According to HSE06, Al2GaS6Sc (space group C2/c, No. 15) has a computed band gap of 2.20 eV.
According to r²SCAN+rVV10, C17H18N4S (space group P-1, No. 2) has a computed band gap of 2.50 eV.
At the HSE06 level, Br4Cl2Cs2Hf (space group C2/m, No. 12) shows a computed band gap of 4.51 eV.
According to r2SCAN, BaCuZn4 (space group C2/m, No. 12) has a computed band gap of 0.00 eV.
According to HSE06, O6Se2Y (space group P2_1/c, No. 14) has a computed band gap of 1.40 eV.
According to HSE06, Gd2O14Po2S2Zn (space group P-1, No. 2) has a computed band gap of 5.44 eV.
According to HSE06, Cs2RhU3O12 (space group R-3m) has a computed band gap of 1.59 eV.
According to HSE06, KCaZnF6 (space group Imma) has a computed band gap of 1.99 eV.